{"compound": "YPdCu", "space_group": "C2/m", "method": "r²SCAN", "real part of the relative permittivity at 633 nm": -1.1, "imaginary part of the dielectric constant at a wavelength of 633 nm": 15}
{"compound": "C₁₀H₈N₂OS₂", "space_group": "P1̄", "method": "r2SCAN+rVV10 shifted to the HSE06 gap", "zero-frequency electronic refractive index": 1.95, "optical dielectric constant": 3.81, "RI at 589 nm": 2.04, "long-wavelength birefringence": 0.582, "optical birefringence at 589 nm": 0.694, "V-number": 12}
{"compound": "NiMn(SeO4)2", "space_group": "P-3m1", "method": "r2SCAN+U", "V/N [Å³ per atom]": 12.8}
{"compound": "SmPS₄", "space_group": "I4₁/acd", "method": "r²SCAN", "conduction-band density-of-states effective mass [mₑ]": 4.2, "N_c at 300 K [cm⁻³]": 2.1e+20, "energy separation between the two lowest conduction bands [eV]": 0.00, "effective mass (holes) [mₑ]": 1.9, "hole DOS effective mass [mₑ]": 2.8, "N_v at 300 K [cm⁻³]": 1.2e+20}
{"compound": "Ca₉Sn₃O₂", "space_group": "P3̄m1", "method": "r²SCAN", "mean Bader charge on calcium atoms [e]": 1.32, "mean Bader charge on tin atoms [e]": -2.58, "mean Bader charge on oxygen atoms [e]": -1.57}
{"compound": "C₂₀H₂₂O₆", "space_group": "C2", "method": "r2SCAN+rVV10 shifted to the HSE06 gap", "refractive index n_b at 589 nm": 1.70, "refractive index for 589 nm light polarised at an angle of 7° to the a-axis": 1.70, "n (λ = 589 nm, E nearly ⊥ ab)": 1.78}
{"compound": "La₄GeBiN", "space_group": "Cmcm", "method": "r2SCAN+rVV10", "magnetization M [μ_B/atom]": 0.19}
{"compound": "LaTe₃ (lanthanum tritelluride)", "space_group": "Cmcm", "method": "r2SCAN+rVV10", "C11 [GPa]": 99.5, "C12 [GPa]": 13.4, "C13 [GPa]": 58.0, "C22 [GPa]": 52.2, "C23 [GPa]": 13.8, "C33 [GPa]": 98.4}
{"compound": "Hf₆FeZn₂", "space_group": "P6̄2m", "method": "r²SCAN", "magnetization M [μ_B/atom]": 0.00}
{"compound": "Y4AgAl3", "space_group": "P4/mmm", "method": "r²SCAN", "principal component of the electric field gradient at the silver site [×10²¹ V/m²]": -1.58, "η_Q(Ag)": 0.00}
{"compound": "CaCo₂BP", "space_group": "I4mm", "method": "r²SCAN", "shear modulus μ [GPa]": 80.0, "Young's modulus E [GPa]": 191, "Poisson ratio": 0.19, "theoretical density [g/cm3]": 4.94, "bulk modulus of elasticity [GPa]": 91.5, "A_U": 1.2}
{"compound": "K₃PaSn₂O₆", "space_group": "P3̄m1", "method": "r2SCAN + SOC", "SOC-induced valence-band spin splitting [meV]": 0.00, "linear spin-splitting coefficient for holes [eV Å]": 0.00, "conduction-electron spin splitting [meV]": 0.00, "conduction band spin splitting parameter α_c [eV Å]": 0.00}
{"compound": "Hf₂S (dihafnium sulfide)", "space_group": "P3̄m1", "method": "r²SCAN", "lightness in the CIE L*a*b* color space": 76, "CIELAB a* (+ red, − green)": -5, "CIELAB yellow-blue coordinate b*": -1, "CIELAB chroma C*": 5}
{"compound": "TiTa2Se6", "space_group": "C2/m", "method": "r2SCAN+rVV10", "dip position in the reflection spectrum [nm]": 450, "reflectance at the dip [%]": 20}
{"compound": "Hf₂Zn₂Sn", "space_group": "Cmmm", "method": "r²SCAN", "lightness in the CIE L*a*b* color space": 78, "CIELAB a* (+ red, − green)": 2, "CIELAB yellow-blue coordinate b*": 2, "CIELAB chroma C*": 3}
{"compound": "NbAgZn₆", "space_group": "P4/mmm", "method": "r²SCAN", "mean Bader charge on niobium atoms [e]": 0.74, "mean Bader charge on silver atoms [e]": -0.35, "mean Bader charge on zinc atoms [e]": -0.06}
{"compound": "Hf₅MnRu₄", "space_group": "P4/mmm", "method": "r²SCAN", "formation energy [eV atom⁻¹]": -0.69}
{"compound": "La₃SiO₂N₃", "space_group": "Fmm2", "method": "r²SCAN", "energy spacing of the two uppermost valence bands [eV]": 1.01}
{"compound": "Ba₂Pt₆GeB", "space_group": "R3̄m", "method": "r²SCAN", "reflectivity (450 nm) [%]": 51, "reflectivity (550 nm) [%]": 53, "reflectivity (633 nm) [%]": 54, "reflectivity (650 nm) [%]": 54}
{"compound": "TaWSe4", "space_group": "Pm", "method": "r2SCAN+rVV10", "C11 [GPa]": 189, "C12 [GPa]": 41.7, "C13 [GPa]": 10.6, "C22 [GPa]": 189, "C23 [GPa]": 10.4, "C33 [GPa]": 49.4}
{"compound": "NiGaCrO₄", "space_group": "P4₁22", "method": "r2SCAN+U", "V/N [Å³ per atom]": 10.1}
{"compound": "Li2Be2S3", "space_group": "C2/c", "method": "r²SCAN", "mean Bader charge on lithium atoms [e]": 0.90, "mean Bader charge on beryllium atoms [e]": 1.68, "mean Bader charge on sulfur atoms [e]": -1.72}
{"compound": "BiBS₃O₁₂", "space_group": "C2/c", "method": "r2SCAN shifted to the HSE06 gap + SOC", "direct absorption onset at α = 1 μm⁻¹ [eV]": 4.99, "calculated absorption threshold measured from the band-gap energy [eV]": 0.02, "direct absorption onset at α = 10 μm⁻¹ [eV]": 5.07, "α_dir(589 nm) [per μm]": 0.00, "η_max of an ideal 0.5 μm thick solar cell (direct transitions only) [%]": 0.0}
{"compound": "BiScF₆", "space_group": "R3̄", "method": "r²SCAN", "energy spacing of the two uppermost valence bands [eV]": 1.61}
{"compound": "Ti2WFe", "space_group": "P4/mmm", "method": "r²SCAN", "lightness in the CIE L*a*b* color space": 77, "CIELAB a* (+ red, − green)": 2, "CIELAB yellow-blue coordinate b*": 1, "CIELAB chroma C*": 2}
{"compound": "Pb₄AtBr₇", "space_group": "P3m1", "method": "r2SCAN+rVV10", "energy above the convex hull [meV/atom]": 38, "theoretical density [g/cm3]": 6.11, "formation enthalpy with spin-orbit coupling [eV atom⁻¹]": -0.855}
{"compound": "C₉H₁₉BN₄O₅", "space_group": "Cc", "method": "r²SCAN", "r2SCAN band gap without spin-orbit coupling [eV]": 4.68}
{"compound": "Fe2PtAu", "space_group": "Pmmm", "method": "r²SCAN", "per-atom electron population of the occupied Fe(3d) states": 6.6, "mean energy of the filled iron 3d states measured from the Fermi level [eV]": -3.17, "per-atom electron population of the occupied Pt(5d) states": 9.1, "mean energy of the filled platinum 5d states measured from the Fermi level [eV]": -3.89, "per-atom electron population of the occupied Au(5d) states": 9.6, "mean energy of the filled gold 5d states measured from the Fermi level [eV]": -5.28}
{"compound": "Sc₆SbP₂Se₃", "space_group": "C2/m", "method": "r²SCAN", "unscreened free-electron (Drude) plasma energy [eV]": 3.04, "lowest of the three principal unscreened plasma energies [eV]": 2.36, "position of the lowest plasmon resonance [eV]": 17.69, "solar-weighted absorptance of an optically thick sample [%]": 59, "VLT (10 nm film) [%]": 49, "width of the energy range where the principal components of Re ε differ in sign [eV]": 0.00}
{"compound": "CsTlWS₄", "space_group": "P2₁/m", "method": "r2SCAN+rVV10", "formation energy [eV atom⁻¹]": -0.91}
{"compound": "Y₂AuZn₄Al₃", "space_group": "P4̄m2", "method": "r²SCAN", "per-atom electron population of the occupied Al(3p) states": 3.0, "mean energy of the filled aluminum 3p states measured from the Fermi level [eV]": -2.85}
{"compound": "KCrP₂Se₄S₃", "space_group": "C2", "method": "r2SCAN+rVV10", "average volume of potassium atoms by Bader partitioning [Å³]": 23.0, "average volume of chromium atoms by Bader partitioning [Å³]": 10.5, "average volume of phosphorus atoms by Bader partitioning [Å³]": 12.8, "average volume of selenium atoms by Bader partitioning [Å³]": 33.3, "average volume of sulfur atoms by Bader partitioning [Å³]": 27.6}